Simulation summary

compound; space group; case; theory; remark; result
m-hafnium dioxide; -; Bi_{Hf}, net spin 0 μB at charge +1 and 1 μB at charge 0; HISS; "one charge is never the lowest (negative U); the host also self-traps holes; such values missed their lab check"; "E_em for hole capture at q = 0 (vertical, if radiative) 1.52 eV; vertical valence-band-to-defect transition energy, initial charge +1 4.03 eV"
α-quartz SiO2; P3221; As on Si's site next to a vacancy of O, net spin 0 μB at charge +1 and 1 μB at charge 0, in a metastable form at charge +1; r²SCAN; such energies were too low in their lab check; "vertical photoluminescence energy for electron capture at charge +1 1.18 eV; vertical absorption energy for exciting an electron from the defect at charge 0 to the conduction band 4.78 eV; E_em for hole capture at q = 0 (vertical, if radiative) 1.83 eV; vertical valence-band-to-defect transition energy, initial charge +1 5.42 eV"